Simulation summary

With TPSS, we obtain for B2 LiAu an electronic density of states near the Fermi level (within about 0.2 eV) of 0.240 states/eV per atom and a mean carrier speed at the Fermi energy of 11.28 10⁵ m/s.

Calculations on Pt6TeSe5 [R32] with PBE yield a formation energy of -0.09 eV/atom.